First-principles data

Q: What does transition-state theory on optB88-vdW//r2SCAN+rVV10 (no better than guessing on published processes) give for the initial uptake of tetrakis(dimethylamido)hafnium after the inhibitor aniline (100 Pa; a layer with a one-molecule gap in each cell wherever it stays) on clean W(110) versus β-Si3N4(0001) with surface densities of 6.0 nm⁻² OH and 6.0 nm⁻² NH (precursor at 10 Pa) (remark: r2SCAN+rVV10 missed its lab check on sticking probabilities; first steps on ideal surfaces, not a film's selectivity; the slab has a lower form; this approach missed its lab check on selectivity; uptake on W(110) may be too high)?
A: The log10 of the uptake rate on W(110) over that on hydroxylated Si3N4 (150 °C) is 0.0, the log10 of the uptake rate on W(110) over that on hydroxylated Si3N4 (250 °C) is 0.0 and the log10 of the uptake rate on W(110) over that on hydroxylated Si3N4 (350 °C) is 0.0.

Q: What does PBEsol ΔSCF on HSE06 geometries give for an O atom (bonded to 2 Al at 1.78 to 1.81 Å and 1 Zn at 2.20 Å; 4.1 Å from the defect's centre; 0.6 Å into the amorphous Al2O3 from the interface) at an O vacancy with 2 N in place of 2 O beside it (charge +3; spin moment 1 μB; 1.3 Å into the amorphous Al2O3 from the interface) in a stack of amorphous InGaZn4O7 with an amorphous Al2O3 overlayer (remark: atoms' shifts narrowly missed their lab check; one small model of the interface; the mean of any spin-split line; includes a wider rearrangement of the stack; atoms move off their sites; includes this model's interface dipole)?
A: The core-level O 1s binding-energy shift (relative to the mean line inside the amorphous InGaZn4O7 without the defect) is 0.83 eV.

Q: What does B3LYP-D4/C-PCM with no outer waters give for the aqueous [Pd(C3H4N2)(H2O)3]²⁺ ion (square planar, singlet, ligand bound by 1 ring N, protonated at ring N; ligand, in any protonation state: imidazole)?
A: The O-H bond length of the most positive H is 0.975 Å, the zero-point energy is 396.6 kJ/mol and the coordination number of Pd is 4.

Task: estimate the r2SCAN with HSE06 band edges result for interstitial Cr in cubic Sc2O3 (space group Ia-3) (with the pure elements as reservoirs) (remark: a lower state may be missing; an unsure finite-size correction; not checked against measurements).
Answer: formation energy with Fermi level in mid gap 1.65 eV and most stable charge with Fermi level in mid gap 3 e

Task: estimate the ωB97M-V//ωB97X-D3(BJ) result for the gas-phase dissociative ionization e⁻ + SiFI2 → SiFI + I⁺ + 2 e⁻ (remark: not checked against measurements).
Answer: thermochemical threshold energy at 0 K 11.52 eV

Task: estimate the harmonic transition-state theory on r2SCAN+rVV10//rev-vdW-DF2 result for SiHF2* → SiHF* + F* on the Si-terminated TaSi2(10-12) surface (remark: the same calculation in rev-vdW-DF2 missed its lab check on barriers; the surface itself rearranges).
Answer: log10 of the forward rate constant in s⁻¹ (200 °C) 9.6, log10 of the forward rate constant in s⁻¹ (300 °C) 10.1, log10 of the forward rate constant in s⁻¹ (400 °C) 10.5 and log10 of the backward rate constant in s⁻¹ (300 °C, per site at unit coverages) 10.2

Q: What does LAK + Landauer transport give for the contact between hcp Ti(0001) (bottom) and fcc Ir(111) (top) (listed from the bottom up, matched at 13:16 surface cells, strained by up to 1.4%, each crystal's close-packed rows turned from the last one's by 14°) (remark: the same calculation in r2SCAN missed its lab check; an idealized interface; may not be converged)?
A: The specific resistance is 2.73 fΩ m², the mean electron reflection probability (incident from the lower Ti) is 58.7 %, the mean electron reflection probability (incident from the upper Ir) is 85.9 % and the Landauer conductance per area is 0.2650 ×10¹⁵ S/m².

Task: estimate the CCSD(T)//PBE0-D3(BJ) result for the gas-phase reaction MoCpEt(CO)3 + NH3 → MoCp(NH2)(CO)3 + C2H6 (remark: not checked against measurements).
Answer: reaction enthalpy at 298 K 0.2 kJ/mol

Task: estimate the LAK with a full core hole on r2SCAN geometries result for an O atom (neighbours Ga at 1.83 Å (which has 4 O), Zn at 1.86 Å (4 O), In at 2.04 Å (5 O); 3.11 Å from the defect) at an O vacancy (charge 0; the missing O was bonded to 1 In and 3 Zn; nearest metals In at 1.2 Å, Zn at 2.0 Å, Zn at 2.4 Å, Zn at 2.8 Å and Zn at 3.3 Å) in amorphous In-Ga-Zn oxide (In:Ga:Zn = 3:1:1) (1 eV broadening, energy scale calibrated to ZnO's measured peak) (remark: such values missed their lab check; a learned potential made the glass).
Answer: onset of the O K-edge absorption (where the cross-section reaches 0.25 Mb) 532.29 eV, centroid of the O K-edge absorption (over 528 to 548 eV) 538.64 eV and peak energy of the O K-edge absorption (the only peak) 536.2 eV

Task: estimate the r2SCAN + transition-state theory result for a V_O+2H complex in a-InGaZnO (In:Ga:Zn = 1:3:6) (mean over sites) (remark: a learned potential made the glass; not checked against measurements).
Answer: log10 of the lowest-barrier hop's rate per second (charge 0, from two H on metals to one H on metal and a hydroxyl, at 100 °C) -1.1, log10 of the lowest-barrier hop's rate per second (charge 0, from two H on metals to one H on metal and a hydroxyl, at 250 °C) 3.0 and log10 of the lowest-barrier hop's rate per second (charge 0, from two H on metals to one H on metal and a hydroxyl, at 400 °C) 5.3

Task: estimate the ωB97M-V//ωB97X-D3(BJ) result for the gas-phase oxidative addition of SiH4 to Ru(CH2CHCHCH2)(CO)2 to form RuH(CH2CHCHCH2)(SiH3)(CO)2 (remark: this method missed its lab check on transition metals' reaction enthalpies; the bond is only partly broken in the product).
Answer: reaction enthalpy at 298 K -112.0 kJ/mol, Gibbs energy of reaction at 100 °C and 1 bar -54.3 kJ/mol, Gibbs energy of reaction at 200 °C and 1 bar -38.7 kJ/mol, Gibbs energy of reaction at 300 °C and 1 bar -23.4 kJ/mol and Gibbs energy of reaction at 400 °C and 1 bar -8.2 kJ/mol

Q: What does harmonic transition-state theory on rev-vdW-DF2 give for the reaction Rh(Cp)* → Rh(cyclo[CCHCHCHCH])* + H* on Rh(111) (remark: this method missed its lab check on barriers)?
A: The log10 of the forward rate constant in s⁻¹ (200 °C) is 2.3, the log10 of the forward rate constant in s⁻¹ (300 °C) is 4.1, the log10 of the forward rate constant in s⁻¹ (400 °C) is 5.4 and the log10 of the backward rate constant in s⁻¹ (300 °C, per site at unit coverages) is 3.4.